DFT results

[PET-OMat-S (machine-learned potential)] FeNiPBr, 2D form, uniaxial ΔL/L_0 = +1.6% along the in-plane direction orthogonal to a shortest lattice vector: strain energy per atom = 1.019 meV per atom, σ_2D (uniaxial, tensile positive) = 0.651 N/m
[PBE+D3(BJ)] Ga2TeSe (P3m1), -0.8% biaxial strain in the (0001) plane: strain energy per atom = 1.263 meV per atom, mean in-plane stress σ_∥ (positive = tensile) = -0.812 GPa
[DFT-PBE] w-BN (P6_3mc), (0001) plane strained biaxially by -2.25%, remaining dimensions unchanged: strain energy per atom = 22.29 meV per atom, mean in-plane stress σ_∥ (positive = tensile) = -26.46 GPa
[DFT-r2SCAN] MoRu3 (P63/mmc), +3% biaxial strain in the (0001) plane (remark: doubtful): strain energy per atom = 43.23 meV per atom
[MACE-MPA-0 (machine-learned potential)] Nb2Hf3Ti2C7 (Imm2), ε_biax = +0.75% in the (001) plane: strain energy per atom = 2.318 meV per atom, mean in-plane stress σ_∥ (positive = tensile) = 4.235 GPa
[DFT-r2SCAN] TiCoF6 (Fm-3m), ε_biax = -4.5% in the (001) plane (remark: not the ground state; doubtful: the cells may be in different spin or electronic states, so their differences needn't come from the stated change): strain energy per atom = 9.906 meV per atom
[MACE-MPA-0 (machine-learned potential)] NbTa2CN2 (Pm), +2.25% axial strain in the [010] direction: strain energy per atom = 7.620 meV per atom, uniaxial stress (+ tensile, − compressive) = 9.353 GPa
[PET-OMat-S (machine-learned potential)] ZnMgSeTe (Pmm2), ε_biax = +0.5% in the (001) plane: strain energy per atom = 0.235 meV per atom, mean in-plane stress σ_∥ (positive = tensile) = 0.262 GPa
[PW91] AlGaIn2SbAs3 (Pmm2), +2% uniaxial deformation along [010], cell otherwise fixed: strain energy per atom = 2.823 meV per atom, uniaxial stress (+ tensile, − compressive) = 1.705 GPa
[CHGNet 0.3.0 (machine-learned potential)] Cu2Ir (I4/mmm), (110) plane strained biaxially by -1.5%, remaining dimensions unchanged: strain energy per atom = 7.784 meV per atom, mean in-plane stress σ_∥ (positive = tensile) = -6.957 GPa
[MACE-MPA-0 (machine-learned potential)] TiHfSr2O6 (Fm-3m), ε_biax = +2.4% in the (111) plane: strain energy per atom = 14.61 meV per atom, mean in-plane stress σ_∥ (positive = tensile) = 7.268 GPa
[EAM (force field)] 4H-Au, -0.75% axial strain in the [0001] direction: strain energy per atom = 0.369 meV per atom, uniaxial stress (+ tensile, − compressive) = -0.924 GPa
[MACE-MPA-0 (machine-learned potential)] Al5InN5Sb (P3m1), ε_biax = +2% in the (0001) plane: strain energy per atom = 6.586 meV per atom, mean in-plane stress σ_∥ (positive = tensile) = 3.634 GPa
[GFN1-xTB (tight binding)] SnGe6Pb (Pm), ε_biax = -2% in the (100) plane: strain energy per atom = 6.977 meV per atom, mean in-plane stress σ_∥ (positive = tensile) = -2.125 GPa
[DFT-PBE] HgCdS2 (R3m), ε_biax = -2.4% in the (0001) plane: strain energy per atom = 9.266 meV per atom, mean in-plane stress σ_∥ (positive = tensile) = -2.243 GPa
[PET-OMAD-S (machine-learned potential)] ω-Ti, ε_biax = +1% in the (10-10) plane: strain energy per atom = 1.980 meV per atom, mean in-plane stress σ_∥ (positive = tensile) = 1.873 GPa
[DFT (LDA)] NiFeB2 (Pmn2_1), ε_biax = -2% in the (001) plane: strain energy per atom = 10.56 meV per atom, mean in-plane stress σ_∥ (positive = tensile) = -11.55 GPa
[PET-OMAD-S (machine-learned potential)] CsCl (Pm-3m), (110) plane strained biaxially by -4.5%, remaining dimensions unchanged: strain energy per atom = 22.08 meV per atom, mean in-plane stress σ_∥ (positive = tensile) = -2.708 GPa
[MACE-MPA-0 (machine-learned potential)] TaZrBa2O6 (P4/mmm), -2% axial strain in the [100] direction: strain energy per atom = 4.725 meV per atom, uniaxial stress (+ tensile, − compressive) = -5.271 GPa
[DFT-r2SCAN] rock-salt AlN, (110) plane strained biaxially by -4.5%, remaining dimensions unchanged: strain energy per atom = 87.29 meV per atom, mean in-plane stress σ_∥ (positive = tensile) = -40.81 GPa
[SevenNet-0 (machine-learned potential)] 4H-SiC (P63mc), -2.4% biaxial strain in the (0001) plane: strain energy per atom = 19.58 meV per atom, mean in-plane stress σ_∥ (positive = tensile) = -13.07 GPa
[PET-MAD-S 1.6 (machine-learned potential)] SnMgCu2S4 (I-4), ε_biax = +1% in the (001) plane: strain energy per atom = 0.783 meV per atom, mean in-plane stress σ_∥ (positive = tensile) = 0.606 GPa
[MACE-MPA-0 (machine-learned potential)] AlCoLa2O6 (P4/mmm), ε_biax = +2% in the (100) plane: strain energy per atom = 8.799 meV per atom, mean in-plane stress σ_∥ (positive = tensile) = 5.985 GPa
[PET-OMAD-S (machine-learned potential)] ZrSi2 (Fddd), (001) plane strained biaxially by +3%, remaining dimensions unchanged: strain energy per atom = 22.43 meV per atom, mean in-plane stress σ_∥ (positive = tensile) = 6.925 GPa
[PET-OMat-S (machine-learned potential)] GaAlO3 (R3), +3% biaxial strain in the (0001) plane: strain energy per atom = 24.16 meV per atom, mean in-plane stress σ_∥ (positive = tensile) = 12.49 GPa
[DFT-PBE] FeSi-type OsSi (P213), +1% biaxial strain in the (111) plane: strain energy per atom = 3.871 meV per atom, mean in-plane stress σ_∥ (positive = tensile) = 4.470 GPa
[SevenNet-l3i5+D3(BJ) (machine-learned potential)] Ge2SiN4 (P2_1/m), (010) plane strained biaxially by -2.4%, remaining dimensions unchanged: strain energy per atom = 20.28 meV per atom, mean in-plane stress σ_∥ (positive = tensile) = -12.02 GPa
[DFT (LDA)] Zn3Cd2S3Se2 (R3m), -3% axial strain in the [0001] direction: strain energy per atom = 5.848 meV per atom, uniaxial stress (+ tensile, − compressive) = -2.732 GPa
[DFT-r2SCAN] TiHfMg4O8 (P222_1), ε_biax = +1.6% in the (001) plane: strain energy per atom = 3.561 meV per atom, mean in-plane stress σ_∥ (positive = tensile) = 3.339 GPa
[PET-OMAD-S (machine-learned potential)] Mg2AsI (R3m), (0001) plane strained biaxially by +3%, remaining dimensions unchanged: strain energy per atom = 13.76 meV per atom, mean in-plane stress σ_∥ (positive = tensile) = 2.219 GPa
[MACE-MPA-0+D3(BJ) (machine-learned potential)] ZrHfS4, 2D form, both in-plane lattice constants changed by +1.5%: strain energy per atom = 5.174 meV per atom, mean in-plane 2D stress (positive = tensile) = 1.384 N/m
[MACE-MPA-0 (machine-learned potential)] Bi4MnRuBa2 (I-4m2), ε_biax = +0.5% in the (001) plane: strain energy per atom = 0.205 meV per atom, mean in-plane stress σ_∥ (positive = tensile) = 0.210 GPa